## β-Si₃N₄ [#176], Rh_Si, charge -1, spin 1, about C1 symmetry, nucleus: Si with 4 N at 1.66 to 1.75 Å, 3.07 Å from the atom with the most spin
DD-PBE0 on HSE06 geometries results
site spin magnetisation (Voronoi-cell integration): 0.012 electrons

## 4H-SiC [P63mc], interstitial Ru, 4H polytype, charge -1, spin 1/2, about C1 symmetry, nucleus: Si with 4 C at 1.86 to 2.00 Å and 1 Ru at 2.29 Å, 2.29 Å from the atom with the most spin
PBEsol on HSE06 geometries results
site spin magnetisation (Voronoi-cell integration): 0.008 electrons

## 3C-GaP, (N_P + V_Ga) complex, charge -1, spin 1, about C3v symmetry, nucleus: Ga with 4 P at 2.36 to 2.39 Å, 2.36 Å from the atom with the most spin, mean of 6 alike
HSE06 results
site spin magnetisation (Voronoi-cell integration): 0.019 electrons
s contribution to the site's PAW-sphere spin magnetisation: -0.001 electrons
PAW-sphere p spin population of the atom: 0.009 electrons
atomic d spin population ρd (PAW sphere): 0.009 electrons

## HfSiO₄ [#141], (F_O + Ti_Hf) complex, charge -1, spin 1, about Cs symmetry, nucleus: Ti with 7 O at 2.11 to 2.36 Å, part of the defect and with the most spin
DD-PBE0 on HSE06 geometries results
site spin magnetisation (Voronoi-cell integration): 1.739 electrons

## baddeleyite (ZrO₂), (Al_Zr + Sc_Zr) complex, charge -1, spin 1/2, about C1 symmetry, nucleus: Sc with 7 O at 2.06 to 2.37 Å, part of the defect, 2.37 Å from the atom with the most spin
DD-PBE0 on HSE06 geometries results
remark: this charge is never the stable one
site spin magnetisation (Voronoi-cell integration): -0.007 electrons

## wurtzite GaN [P63mc], Pd on Ga's site, charge -1, spin 1, about Cs symmetry, nucleus: Pd with 4 N at 2.14 to 2.16 Å, part of the defect and with the most spin
PBEsol on HSE06 geometries results
site spin magnetisation (Voronoi-cell integration): 1.028 electrons

## monoclinic HfO2 [P21/c], Sc on Hf's site next to W on Hf's site, charge +2, spin 1/2, about C1 symmetry, nucleus: Hf with 7 O at 2.04 to 2.25 Å, 2.25 Å from the atom with the most spin
PBEsol on HSE06 geometries results
site spin magnetisation (Voronoi-cell integration): -0.009 electrons

## alpha-quartz SiO₂, (Hf_Si + Zr_Si) complex, charge -1, spin 1/2, about C1 symmetry, nucleus: Zr with 4 O at 1.97 to 2.00 Å, part of the defect and with the most spin
HSE06 results
remark: a lower, rearranged state exists
site spin magnetisation (Voronoi-cell integration): 0.450 electrons
s contribution to the site's PAW-sphere spin magnetisation: 0.057 electrons
PAW-sphere p spin population of the atom: 0.004 electrons
atomic d spin population ρd (PAW sphere): 0.232 electrons
f component of the site's PAW-sphere spin magnetisation: 0.002 electrons

## c-Si, (Au_Si + Te_Si) complex, charge 0, spin 1/2, about Cs symmetry, nucleus: Si with 4 Si at 2.36 to 2.37 Å, 5.9 Å from the atom with the most spin, mean of 2 alike
DD-PBE0 on HSE06 geometries results
site spin magnetisation (Voronoi-cell integration): 0.035 electrons

## wurtzite AlN [#186], (Ge_Al + Sc_Al) complex, charge 0, spin 1/2, about C1 symmetry, nucleus: Sc with 4 N at 2.05 to 2.10 Å, part of the defect, 2.86 Å from the atom with the most spin
PBEsol on HSE06 geometries results
remark: this charge is never the stable one
site spin magnetisation (Voronoi-cell integration): 0.179 electrons

## HfZrO4 [Pc], Sr on Hf's site next to a vacancy of O, polar orthorhombic phase, Hf and Zr in alternate (001) planes, charge +1, spin 1/2, on the O site with 2 Hf and 1 Zr at a mean 2.11 Å, about C1 symmetry, nucleus: Hf with 8 O at 2.05 to 2.83 Å, 2.83 Å from the atom with the most spin
PBEsol on HSE06 geometries results
remark: this charge is never the stable one
site spin magnetisation (Voronoi-cell integration): -0.006 electrons

## zincblende GaAs [#216], Pt_Ga, charge 0, spin 3/2, about Td symmetry, nucleus: Pt with 4 As at 2.44 Å, part of the defect and with the most spin
DD-PBE0 on HSE06 geometries results
remark: the ground state is unsure
site spin magnetisation (Voronoi-cell integration): 0.896 electrons

## cubic Y₂O₃ [#206], (F_O + Hᵢ) complex, charge -1, spin 1/2, about C1 symmetry, nucleus: Y with 6 O at 2.25 to 2.37 Å, 3.74 Å from the atom with the most spin
r2SCAN on HSE06 geometries results
site spin magnetisation (Voronoi-cell integration): 0.126 electrons

## hexagonal La₂O₃, (F_O + Zr_La) complex, charge -1, spin 1/2, on the O site with 6 La at a mean 2.73 Å, about C1 symmetry, nucleus: F with 5 La at 2.61 to 2.93 Å and 2 O at 2.94 to 2.98 Å, part of the defect, 2.77 Å from the atom with the most spin
PBEsol on HSE06 geometries results
remark: the cell is far too small for this state
site spin magnetisation (Voronoi-cell integration): 0.002 electrons

## C [#227], (Al_C + Mg_C) complex, charge +1, spin 1, about C3v symmetry, nucleus: C with 3 C at 1.49 to 1.51 Å and 1 Mg at 1.99 Å, with the most spin, mean of 3 alike
r2SCAN on HSE06 geometries results
site spin magnetisation (Voronoi-cell integration): 0.414 electrons

## rutile SnO2 [P42/mnm], Co on Sn's site, charge -1, spin 2, about D2h symmetry, nucleus: Sn with 6 O at 2.06 to 2.07 Å, 5.86 Å from the atom with the most spin, mean of 4 alike
HSE06 results
site spin magnetisation (Voronoi-cell integration): 0.000 electrons